First-principles data

When SnAu3Mg2Sr3(010) surface in Amm2, #38 (6.7 Å thick layer) is calculated with PBEsol, the density of states N(E) averaged over approximately EF ± 0.2 eV is 0.568 states/eV per atom.
When PtRu(10-11) surface in R-3m, #166 (7.0 Å thick layer) is calculated with r²SCAN, the density of states N(E) averaged over approximately EF ± 0.2 eV is 1.158 states/eV per atom.